## Au self-diffusion along the Σ5 (001) twist grain boundary in fcc Au
r²SCAN results
remark: this method missed its lab check
vacancy formation energy of Au: 0.40 eV